Within r2SCAN+rVV10, the band of the rock of CH3 bonded to Si (mixed with the antisymmetric Si-C stretch of CH3 bonded to Si; motion of the slab's own bonds; the 3rd highest in wavenumber of 3 such; 2 modes per cell) at the reacting site before the step O-SiMe3* + SiH2(NEt2)2 → O-SiH2(NEt2)* + SiMe3(NEt2) (earlier: SiMe3(NMe2) binds at O-H and loses NMe2 as HNMe2) on α-cristobalite SiO₂(101) slab bearing 4.9 single silanols (≡Si-OH) per square nanometer of surface (1.6 nm² supercell) (remark: such values missed their lab check in r2SCAN+rVV10; less sure, as it couples to atoms that were held) is found to have a harmonic wave number of the lowest-energy mode in the band of 665 cm-1 and a max. harmonic freq. in the band of 694 cm-1.
Within r2SCAN+rVV10, the reaction Mg* + F* + CF3COOH(g) → Mg(CF3COO)* + HF(g) at a top Mg atom (originally bonded to 5 F) on MgF2(110) (1.58 nm² cell) (remark: not checked against measurements) is found to have a reaction energy of ligand uptake of -0.46 eV.
W(Al) in AlN (aluminum nitride) (q = +2, S = 1/2, n_def = 1 × 10²⁰ cm⁻³, no scattering by free electrons or holes) was studied in r2SCAN + T-matrix and Boltzmann transport (remark: this method missed its lab check on dopants that give free carriers; the defect's scattering is probably a little low; leaves out scattering by the defect's spin or reorientation; the force constants are rough), where its κL (⊥ c, 300 K) equals 89.0 W/(m K) and its κph(300 K) along c equals 95.1 W/(m K).
The band of the C-C stretch of CH bonded to two C, Pt and Ru (mixed with the bend of CH bonded to two C, Pt and Ru; the lower in wavenumber of 2 such; 2 modes per cell) at the reacting site after the step Pt(MeCp)Me3 → C9H15Pt* + H* (Pt(MeCp)Me3 dissociates at a C-H bond of the ring's methyl) on clean Ru(0001) (1.0 nm² supercell) was studied in DFT-PBEsol (remark: such values missed their lab check in r2SCAN+rVV10; the product may have lower forms), where its intensity-weighted ⟨ν̃_harm⟩ equals 926 cm-1.